Calculated properties

Compound; Functional; Remark; Second-lowest directional hopping barrier for surface diffusion [eV]
a single Rh adatom on bare GaAs(110); r2SCAN+rVV10; "this method missed its lab check on barriers; it lies within the top layers, so is no ordinary adatom; the saddle lies beneath the surface"; 1.234